Q: What does r2SCAN+rVV10 give for H2O adsorbed on the clean Cu(111) surface (molecular adsorbate, areal density 1.14 nm⁻²)?
A: The shortest O-Cu bond length between adsorbate and surface is 2.21 angstrom and the largest-magnitude change in O-H bond length on adsorption (signed) is 0.007 angstrom.